Simulation summary

PBEsol on HSE06 geometries predicts that Al on Si's site next to N on O's site in alpha-quartz SiO2 (space group P3221) (charge +1, spin 1/2, about C1 symmetry, nucleus: O with 1 N at 1.34 Å and 1 Si at 1.73 Å, 1.34 Å from the atom with the most spin) has an isotropic ¹⁷O hyperfine constant A_iso of -14.5 MHz, an electron–nuclear dipolar coupling constant T for ¹⁷O (A∥ = A_iso + 2T) of -48.8 MHz, an e²qQ/h for ¹⁷O of -12.4 MHz and an atomic spin population (Voronoi partitioning) of 0.282 electrons. PBEsol on HSE06 geometries predicts that the F_O-N_i associate in baddeleyite-type HfO2 (charge +1, spin 1/2, on the O site with 3 Hf at a mean 2.08 Å, about C1 symmetry, nucleus: O with 3 Hf at 2.04 to 2.14 Å, 2.5 Å from the atom with the most spin) (remark: this charge is never the stable one) has an isotropic ¹⁷O hyperfine constant A_iso of -12.0 MHz, an electron–nuclear dipolar coupling constant T for ¹⁷O (A∥ = A_iso + 2T) of -10.9 MHz and an atomic spin population (Voronoi partitioning) of 0.067 electrons. PBEsol on HSE06 geometries gives the Cl_O-H_i associate in alpha-Al2O3 (charge +1, spin 1/2, about C1 symmetry, nucleus: O with 4 Al at 1.87 to 1.99 Å and 1 H at 2.00 Å, 2.0 Å from the atom with the most spin) (remark: this charge is never the stable one) an isotropic ¹⁷O hyperfine constant A_iso of -36.3 MHz, an electron–nuclear dipolar coupling constant T for ¹⁷O (A∥ = A_iso + 2T) of -10.7 MHz, an e²qQ/h for ¹⁷O of 2.01 MHz and an atomic spin population (Voronoi partitioning) of 0.062 electrons. r²SCAN on HSE06 geometries gives a Zn_In center in InGaZnO4 (space group P2/m) (Ga and Zn ordered in rows, charge 0, spin 1/2, on the In site with 6 O at a mean 2.19 Å, about C2h symmetry, nucleus: O with 2 Ga at 1.90 Å and 1 Zn at 2.00 Å, 3.01 Å from the atom with the most spin, mean of 4 alike) (remark: in a test radical the isotropic part was over 25% off the all-electron value) an isotropic ¹⁷O hyperfine constant A_iso of -2.68 MHz and an electron–nuclear dipolar coupling constant T for ¹⁷O (A∥ = A_iso + 2T) of -3.62 MHz.